DFT results

At the DD-PBE0 level, a substitutional fluorine impurity (F_O) in amorphous InGaZnO<sub>4</sub> (at an O site with original bond lengths of 1.85 and 1.86 Å (Ga–O) and 2.11 Å (Zn–O), E<sub>F</sub> at the CBM, relative to ½F<sub>2</sub> and ½O<sub>2</sub>) (remark: a learned potential made the glass; not checked against measurements; one site in one model; includes a lasting rearrangement of the glass) shows a formation energy (charge -1) of -1.47 eV.
At the transition-state theory on optB88-vdW//r2SCAN+rVV10 level, tricarbonyl(1,3-cyclohexadiene)ruthenium adsorbed on amorphous HfO2 with 6.7 OH per nm² (1.19 nm² cell, gas at 10 Pa) (remark: not checked against measurements; one patch of a glass that a learned potential made) shows a log10 of the equilibrium fractional coverage by the intact molecule, ignoring reactions (250 °C) of -3.8.